Calculated properties

[r²SCAN+D3(BJ)+SOC] (111)-oriented L12 Pt3In surface [Pm-3m], slab thickness = 11.5 Å: work function = 4.92 eV
[vdW-DF3-opt1] (100)-oriented Y8IrZn2 surface [C2/m], slab thickness = 8.4 Å: work function = 3.35 eV
[LDA] (100)-oriented Ca5LaN4 surface [C2/m], slab thickness = 15.2 Å: work function = 3.10 eV
[MGGAC] (10-10)-oriented CaMgAu2 surface [R-3m], slab thickness = 9.4 Å: work function = 3.31 eV